Compound; Space group; Case; measured; Theory; Remark; Result
Mg3Zn3S2Te4; Cm; -; -; vdW-DF2; -; mean electron effective mass 0.13 m_e
Au2SbSn; Pm; -; -; r2SCAN meta-GGA; -; "density of states within about 0.2 eV of the Fermi level 0.395 states/eV per atom; mean Fermi velocity 10.73 10⁵ m/s; Drude plasma energy (mean over directions) 8.120 eV; resistivity times mean free path, ρλ (mean over directions) 9.063 10⁻¹⁶ Ω m²"
CsAg2RhF6; R-3; -0.8% uniaxial strain along [11-20]; -; r2SCAN meta-GGA; -; "lattice constant c 14.99 Å; density 5.323 g/cm³; mean distance to the nearest neighbour 2.152 Å; shortest distance from Ag to its first shell of neighbours 2.328 Å; longest distance from Ag to its first shell of neighbours 2.628 Å; mean transverse strain 0.368 %"
CrTiCN; R3m; at 7.5 GPa; -; DFT-LDA; doubtful; volume 8 Å³/atom
HfO2; C2/m; -; HfO2 (monoclinic, P21/c): formation enthalpy = -1144 kJ/mol; DFT (PBEsol); -; formation energy -3.4 eV/atom
Li2O; Fm-3m; +1.6% biaxial strain in the (110) plane; -; PET-MAD-S 1.6+D3(BJ) (machine-learned potential); -; "energy relative to the unstrained cell 2.735 meV/atom; mean in-plane stress, positive in tension 3.450 GPa"
HfWTi2C4 (hafnium tungsten titanium carbide); Pmmm; -; -; DFT (PBEsol); -; bulk modulus 294 GPa
LaNiAl intermetallic; P4/nmm; -; -; DFT (PBEsol); without LO-TO splitting; highest zone-center phonon frequency 314 cm-1
HgGeCl6; R-3; -; -; optB88-vdW; -; volume 24 Å³/atom
MnSi2; P4/mmm; -; -; r2SCAN meta-GGA; -; "density of states within about 0.2 eV of the Fermi level 0.464 states/eV per atom; mean Fermi velocity 2.260 10⁵ m/s; spin polarisation near the Fermi level -79.26 %; largest spin moment on one atom 0.791 μB"
CaZnSi2N4; I-4; -; -; WC; doubtful: it includes the strain energy of another functional's geometry; formation energy -1.0 eV/atom
Ba3TiSe5 (barium titanium selenide); I4/mcm; -; -; DFT (PBEsol); -; elastic Debye temperature 216.5 K